Computed values

| formula | symmetry | system | theory | remark | result | observed |
|---|---|---|---|---|---|---|
| Mg3O8Sn2Zn | R-3m | - | r2SCAN+D3(BJ) | - | ε∞ (isotropic average) 3.794; zero-frequency electronic refractive index (directional average) 1.948 | - |
| B2GaInN4 | Amm2 | uniaxial strain ε = +2.4% along [010] | PBEsol | - | energy relative to the unstrained structure 5.031 meV/atom; uniaxial tensile stress (negative in compression) 7.050 GPa | - |
| AlGa2Y4 | R-3m | - | r2SCAN+SOC | - | mean atomic volume 25.5 Å³/atom | - |
| CuIrMg4 | I422 | under 2.5 GPa pressure | AM05 | - | N(E) within ~0.2 eV of EF 0.228 states/eV per atom | - |
| Sc2SeTe | P-6m2 | uniaxial strain ε = +1.5% along [0001] | PBEsol | - | mean atomic volume 22.2 Å³/atom | - |
| Cd4PbSe5 | Imm2 | - | PBEsol | - | mean atomic volume 30.0 Å³/atom | - |
| NaLi4NBr2 | R-3m | - | vdW-DF-C09 | - | effective mass of electrons 0.31 m_e | - |
| In4Sb3Se | I-42m | - | HSE06 | - | ΔEf -0.22 eV per atom | - |
| LaCuSi3 | I4mm | - | PET-MAD-S 1.6 (machine-learned potential) | - | mean atomic volume 17.4 Å³/atom | - |
| Hf3In2Ti5 | C2 | - | PET-OMAD-S (machine-learned potential) | - | ΔEf -0.09 eV per atom | - |
| GeRu3Si3Zr2 | Amm2 | - | MACE-MPA-0 (machine-learned potential) | - | bulk modulus B0 182 GPa | - |
| CoGa2Ni | P4/mmm | - | r2SCAN | - | min. optical phonon freq. at Γ (imag. as negative) 140.8 1/cm | - |
| černýite (CdCu2S4Sn) | - | +3.6% axial strain along [100] at fixed cross-section | PET-MAD-S 1.6 (machine-learned potential) | without LO-TO splitting | maximum zone-center phonon frequency (no LO-TO splitting) 313 1/cm | - |
| Cd2Hg2ZnSe5 | R3m | +1.2% biaxial strain in the (10-10) plane | HSE06 | - | mean atomic volume 28.3 Å³/atom | - |
| GeS4Si | I4_1/a | - | GLLB-SC | - | effective mass of electrons 0.40 m_e | - |
| GeHg2P4Pb | I-4 | - | LDA | without LO-TO splitting | maximum zone-center phonon frequency (no LO-TO splitting) 355 1/cm | - |
| Cs3Li3P2 | R-3m | - | WC | - | ΔEf -0.54 eV per atom | - |
| AlCu3 | R-3m | - | PBEsol | - | phonon resistivity ρph perpendicular to c at room temperature 5.040 μΩ·cm; phonon-induced electrical resistivity in the c direction at room temperature 4.158 μΩ·cm; EPC constant λ 0.217; electron mean free path at room temperature 21.59 nm | - |
| 15R-SiC | R3m | +1.6% biaxial strain in the (11-20) plane, other dimensions held | PBEsol | without LO-TO splitting | maximum zone-center phonon frequency (no LO-TO splitting) 887 1/cm | unstrained SiC (15R, R3m): highest zone-centre phonon = 965 cm⁻¹ (Raman) |
| YAgSSe | R-3m | - | r2SCAN | - | min. optical phonon freq. at Γ (imag. as negative) 50.69 1/cm | - |
| LaRuSn3 | I4mm | - | PET-OMAD-S (machine-learned potential) | - | min. optical phonon freq. at Γ (imag. as negative) 62.17 1/cm | - |
| Al2As2BiIn | Pm | - | LDA | without LO-TO splitting | maximum zone-center phonon frequency (no LO-TO splitting) 351 1/cm | - |
| AgF3 | P6322 | on the lattice of CuF3 | r2SCAN | - | calculated energy gap 0.00 eV | - |
| FeRh2Ti3 | P4/mmm | - | optB88-vdW | doubtful | N(E) within ~0.2 eV of EF 0.936 states/eV per atom | - |